Task: estimate the HSE06 on r²SCAN geometries result for C on As's site at the Ga core of the 30° Shockley partial in GaAs [No. 216] (Burgers vector 1/6⟨112⟩, line along ⟨110⟩, glide plane (111), core structure: glide set, with its core atoms paired along the line, one defect per 16.0 Å of line) (remark: not checked against measurements; includes the potential of a charged line, which depends on the cell).
Answer: transition level above the bulk valence band (+1/-1, at the core) 0.76 eV

Task: estimate the HSE06 on r²SCAN geometries result for the Si vacancy at the Si core of the basal 90° Shockley partial in SiC [P63mc] (4H polytype, Burgers vector 1/3⟨1-100⟩, line along ⟨11-20⟩, glide plane (0001), core structure: glide set, with the single-period reconstruction, one defect per 12.3 Å of line) (remark: not checked against measurements; a neighbour fills the vacancy at the core or in the bulk).
Answer: transition level above the bulk valence band (+1/-1, in the bulk) 2.05 eV, transition level above the bulk valence band (-1/-2, in the bulk) 2.41 eV and transition level above the bulk valence band (-2/-3, in the bulk) 2.68 eV